Q: What does r²SCAN+U shifted to the HSE06 gap give for CoScO3 perovskite?
A: The direct absorption edge (α = 1 μm⁻¹) is 3.57 eV, the theoretical energy difference ΔE (absorption onset minus band gap) is 0.21 eV, the direct absorption edge (α = 10 μm⁻¹) is 3.78 eV, the α_dir(589 nm) is 0.00 per μm and the η_max of an ideal 0.5 μm thick solar cell (direct transitions only) is 1.1 %.

Q: What does r²SCAN shifted to the HSE06 gap give for Ba3B6O11(OH)2 (Pc)?
A: The direct absorption edge (α = 1 μm⁻¹) is 7.08 eV, the theoretical energy difference ΔE (absorption onset minus band gap) is 0.47 eV, the direct absorption edge (α = 10 μm⁻¹) is 7.76 eV, the α_dir(589 nm) is 0.00 per μm and the η_max of an ideal 0.5 μm thick solar cell (direct transitions only) is 0.0 %.

Task: estimate the r²SCAN shifted to the HSE06 gap result for RbHoP4O12 (P21/c) (remark: 4f levels left out).
Answer: direct absorption edge (α = 1 μm⁻¹) 8.33 eV, theoretical energy difference ΔE (absorption onset minus band gap) 0.76 eV, direct absorption edge (α = 10 μm⁻¹) 8.68 eV, α_dir(589 nm) 0.00 per μm and η_max of an ideal 0.5 μm thick solar cell (direct transitions only) 0.0 %

Q: What does r²SCAN+rVV10 shifted to the HSE06 gap give for Fr2GeS3 (C2/m)?
A: The direct absorption edge (α = 1 μm⁻¹) is 3.73 eV, the theoretical energy difference ΔE (absorption onset minus band gap) is 0.24 eV, the direct absorption edge (α = 10 μm⁻¹) is 4.25 eV, the α_dir(589 nm) is 0.00 per μm and the η_max of an ideal 0.5 μm thick solar cell (direct transitions only) is 0.5 %.

Task: estimate the r²SCAN+U+rVV10 shifted to the HSE06 gap result for vanadium tetrafluoride (VF4) (Pbam).
Answer: direct absorption edge (α = 1 μm⁻¹) 4.15 eV, theoretical energy difference ΔE (absorption onset minus band gap) 0.15 eV, direct absorption edge (α = 10 μm⁻¹) 6.26 eV, α_dir(589 nm) 0.00 per μm and η_max of an ideal 0.5 μm thick solar cell (direct transitions only) 0.0 %

Q: What does r²SCAN shifted to the HSE06 gap give for LaTaO4 (C2/c)?
A: The direct absorption edge (α = 1 μm⁻¹) is 5.94 eV, the theoretical energy difference ΔE (absorption onset minus band gap) is 0.25 eV, the direct absorption edge (α = 10 μm⁻¹) is 6.15 eV, the α_dir(589 nm) is 0.00 per μm and the η_max of an ideal 0.5 μm thick solar cell (direct transitions only) is 0.0 %.

Task: estimate the r²SCAN+rVV10 shifted to the HSE06 gap result for CsLaMnS3 (Cmcm).
Answer: direct absorption edge (α = 1 μm⁻¹) 3.31 eV, theoretical energy difference ΔE (absorption onset minus band gap) 0.24 eV, direct absorption edge (α = 10 μm⁻¹) 3.75 eV, α_dir(589 nm) 0.00 per μm and η_max of an ideal 0.5 μm thick solar cell (direct transitions only) 2.1 %

Task: estimate the r²SCAN+U shifted to the HSE06 gap result for Na3LiMn2O6 (C2/m).
Answer: direct absorption edge (α = 1 μm⁻¹) 3.87 eV, theoretical energy difference ΔE (absorption onset minus band gap) 0.21 eV, direct absorption edge (α = 10 μm⁻¹) 3.91 eV, α_dir(589 nm) 0.00 per μm and η_max of an ideal 0.5 μm thick solar cell (direct transitions only) 0.1 %

Task: estimate the r²SCAN+U shifted to the HSE06 gap result for Mg2MnWO6 (P2_1/c).
Answer: direct absorption edge (α = 1 μm⁻¹) 2.93 eV, theoretical energy difference ΔE (absorption onset minus band gap) 0.17 eV, direct absorption edge (α = 10 μm⁻¹) 3.09 eV, α_dir(589 nm) 0.00 per μm and η_max of an ideal 0.5 μm thick solar cell (direct transitions only) 5.0 %

Task: estimate the r²SCAN shifted to the HSE06 gap result for RbNaHfF6 (P-31c).
Answer: direct absorption edge (α = 1 μm⁻¹) 9.47 eV, theoretical energy difference ΔE (absorption onset minus band gap) 0.22 eV, direct absorption edge (α = 10 μm⁻¹) 10.10 eV, α_dir(589 nm) 0.00 per μm and η_max of an ideal 0.5 μm thick solar cell (direct transitions only) 0.0 %

Task: estimate the r²SCAN+rVV10 shifted to the HSE06 gap result for RbAgCdS2 (Cmme).
Answer: direct absorption edge (α = 1 μm⁻¹) 3.32 eV, theoretical energy difference ΔE (absorption onset minus band gap) 0.58 eV, direct absorption edge (α = 10 μm⁻¹) 3.82 eV, α_dir(589 nm) 0.00 per μm and η_max of an ideal 0.5 μm thick solar cell (direct transitions only) 2.2 %

Q: What does r²SCAN shifted to the HSE06 gap give for LiSnO(AsO4) (C2/c)?
A: The direct absorption edge (α = 1 μm⁻¹) is 4.65 eV, the theoretical energy difference ΔE (absorption onset minus band gap) is 0.52 eV, the direct absorption edge (α = 10 μm⁻¹) is 5.79 eV, the α_dir(589 nm) is 0.00 per μm and the η_max of an ideal 0.5 μm thick solar cell (direct transitions only) is 0.0 %.